DFT results

Within DFT (LDA), S_Se (site 4 of 4) in ordered In₀.₇₅Ga₀.₂₅Se (P3m1, #156) (1/16 substitution) (remark: doubtful: it includes the strain energy of another functional's geometry) is found to have an energy of substitution of -0.26 eV. Co_Pd (12-fold site) in Pd₅InAs (P4/mmm, #123) (1/20 substitution) was studied in DFT-PBEsol, where its energy of substitution equals 1.62 eV.